Computed values

At the LDA+U level, VO2(B) (C2/m) shows an electronic density of states near the Fermi level (within about 0.4 eV) of 0.190 states/eV per atom, a spin polarisation of the electronic states near the Fermi level of 99.63 % and a largest single-site spin moment (m<sub>max</sub>) of 1.077 μB.
According to r2SCAN meta-GGA, ordered Zr<sub>0.5</sub>Ti<sub>0.5</sub>Si (Pmn2<sub>1</sub>) has a ΔE<sub>f</sub> of -0.87 eV/atom.
According to HSE06 hybrid DFT, InAlO3 (R32) has a computed E<sub>g</sub>^dir of 4.541 eV.
According to DFT (PBE), ordered Hf<sub>0.5</sub>Ti<sub>0.5</sub>WO<sub>4</sub> (Cmm2) ((001)-plane biaxial strain: +1.5%, cell clamped out of plane) has a mean NN distance of 2.009 Å, a minimum first-shell coordination distance d<sub>min</sub> of Ti of 2.028 Å and a d<sub>max</sub> from Ti to its first coordination shell of 2.174 Å.